According to HSE03, ordered InSe0.25S0.75 (space group Pm, No. 6) (+2.4% shear deformation between [001] and [010]) has a calculated smallest direct gap of 1.990 eV. At the AM05 level, As3 Ga3 In1 P1 (space group Pm, No. 6) (ε_[010] = -1.5%, uniaxial) (remark: doubtful: the gap is so narrow that the bands may be crossed or inverted) shows a calculated smallest direct gap of 0.095 eV. At the PBEsol level, C2 Pb1 Si1 (space group P3m1, No. 156) shows a calculated smallest direct gap of 0.352 eV. According to PBEsol, ordered AlP0.6As0.4 (space group I-4m2, No. 119) ((110) in-plane biaxial strain of -1.5%) has a calculated smallest direct gap of 1.324 eV.